r2SCAN+rVV10 predicts that Se2TlTm in #166 (remark: without LO-TO splitting) has a highest phonon wavenumber at q = 0 (without LO–TO splitting) of 170 cm⁻¹.
PBEsol on HSE06 bands gives p-type carriers in 2H-cuprous aluminate a maximum phonon energy of 105 meV.
r2SCAN with spin–orbit coupling predicts that conduction electrons in Cd2P2Sr in #164 has a largest ratio of power factor to scattering time at 300 K with a thermopower of at least 100 μV/K in magnitude of 7.4 ×10¹⁰ W/(m K² s) and a largest ratio of power factor to scattering time at 600 K with a thermopower of at least 100 μV/K in magnitude of 23 ×10¹⁰ W/(m K² s).
r2SCAN with spin–orbit coupling predicts that p-type carriers in Cl6Rb2Se in #225 has a largest ratio of power factor to scattering time at 300 K of 21 ×10¹⁰ W/(m K² s), a largest ratio of power factor to scattering time at 600 K of 29 ×10¹⁰ W/(m K² s) and a largest ratio of power factor to scattering time at 900 K of 32 ×10¹⁰ W/(m K² s).